MoPt (space group P-6m2), -2% biaxial strain in the (0001) plane | WC | electronic density of states near the Fermi level (within about 0.2 eV): 0.756 states/eV per atom | mean magnitude of the group velocity on the Fermi surface: 5.820 10⁵ m/s | mean in-plane stress σ_∥ (positive = tensile): -11.77 GPa
PbHgSeTe (space group R3m, No. 160) | DFT-r2SCAN | electronic density of states near the Fermi level (within about 0.2 eV): 0.112 states/eV per atom
In2AlNSb2 (space group P3m1, No. 156) | rSCAN | electronic density of states near the Fermi level (within about 0.2 eV): 0.173 states/eV per atom
Ge2Sn (space group P3m1, No. 156) | DFT-r2SCAN | electronic density of states near the Fermi level (within about 0.2 eV): 0.048 states/eV per atom
MnO (space group P4_2/mmc, No. 131) | RPBE+U (remark: not the ground state) | electronic density of states near the Fermi level (within about 0.2 eV): 0.160 states/eV per atom | mean magnitude of the group velocity on the Fermi surface: 3.007 10⁵ m/s | electron spin polarization in an energy window around E_F: 52.56 % | largest local magnetic moment (spin contribution): 4.586 Bohr magnetons [experimental value: MnO (Fm-3m): ordered moment = 5 μB (for Mn, neutron diffraction)]
Ge2Si (space group Fm-3m, No. 225), on the lattice of Pt2Si | DFT (LDA) | electronic density of states near the Fermi level (within about 0.2 eV): 0.412 states/eV per atom | mean magnitude of the group velocity on the Fermi surface: 14.23 10⁵ m/s
AlB2-type WB2 | BLYP | electronic density of states near the Fermi level (within about 0.2 eV): 0.539 states/eV per atom | mean magnitude of the group velocity on the Fermi surface: 6.421 10⁵ m/s
Si3C2 (space group Cm, No. 8), +0.8% uniaxial strain along [010] | DFT-PBE | electronic density of states near the Fermi level (within about 0.2 eV): 0.151 states/eV per atom | energy relative to the unstrained structure: 0.476 meV per atom | applied uniaxial stress (σ > 0 for tension): 1.967 GPa
κ-Fe3AlC (space group Pm-3m), -2.25% biaxial strain in the (110) plane, other dimensions held | DFT-PBE | electronic density of states near the Fermi level (within about 0.2 eV): 0.859 states/eV per atom | electron spin polarization in an energy window around E_F: -60.87 % | largest local magnetic moment (spin contribution): 1.062 Bohr magnetons
SrMn2BiO6 (space group I4mm, No. 107), no spin | DFT-r2SCAN | electronic density of states near the Fermi level (within about 0.2 eV): 1.123 states/eV per atom
GeSi2C2Sn (space group Imm2, No. 44) | LAK | electronic density of states near the Fermi level (within about 0.2 eV): 0.264 states/eV per atom
TaWTe4 (space group P-6m2, No. 187), +2.25% shear strain between [1-100] and [0001] | r2SCAN+rVV10 | electronic density of states near the Fermi level (within about 0.2 eV): 0.480 states/eV per atom
SbB3N4 (space group Imm2) | PBE+D3(BJ) | electronic density of states near the Fermi level (within about 0.2 eV): 0.215 states/eV per atom
RuRhCo2 (space group P3m1, No. 156), +1.5% biaxial strain in the (0001) plane | DFT-PBEsol | electronic density of states near the Fermi level (within about 0.2 eV): 1.065 states/eV per atom | mean magnitude of the group velocity on the Fermi surface: 3.585 10⁵ m/s | electron spin polarization in an energy window around E_F: -9.68 % | largest local magnetic moment (spin contribution): 1.682 Bohr magnetons | energy relative to the unstrained structure: 8.629 meV per atom | mean in-plane stress σ_∥ (positive = tensile): 7.441 GPa
Ti2CSi (space group Pmc2_1, No. 26) | DFT-r2SCAN (remark: doubtful) | electronic density of states near the Fermi level (within about 0.2 eV): 0.225 states/eV per atom
NiAs-type NbS (space group P6_3/mmc, No. 194) | DFT (LDA) | electronic density of states near the Fermi level (within about 0.2 eV): 0.636 states/eV per atom | mean magnitude of the group velocity on the Fermi surface: 5.291 10⁵ m/s
Hf3ZrC2N2 (space group I4/mmm, No. 139) | DFT-PBEsol | electronic density of states near the Fermi level (within about 0.2 eV): 0.223 states/eV per atom
Hf2ZrC3 (space group I4/mmm, No. 139) | WC | electronic density of states near the Fermi level (within about 0.2 eV): 0.139 states/eV per atom
CoTe (space group P6_3/mmc, No. 194) | DFT-PBE (remark: doubtful) | electronic density of states near the Fermi level (within about 0.2 eV): 0.876 states/eV per atom | mean magnitude of the group velocity on the Fermi surface: 3.472 10⁵ m/s
Sn2PbSi (space group R3m) | DFT-r2SCAN | electronic density of states near the Fermi level (within about 0.2 eV): 0.090 states/eV per atom
MoSb2 (space group Pnnm), on the lattice of CrSb2 | DFT-PBE | electronic density of states near the Fermi level (within about 0.2 eV): 0.775 states/eV per atom
La2Tl (space group P6_3/mmc, No. 194) | LAK | electronic density of states near the Fermi level (within about 0.2 eV): 1.392 states/eV per atom
Ni4SiGe3 (space group Pm, No. 6), -2.4% biaxial strain in the (100) plane, other dimensions held | DFT-PBE | electronic density of states near the Fermi level (within about 0.2 eV): 0.273 states/eV per atom
B1 SiC | SCAN | electronic density of states near the Fermi level (within about 0.2 eV): 0.102 states/eV per atom | total-energy difference E − E_P63mc: 819.2 meV per atom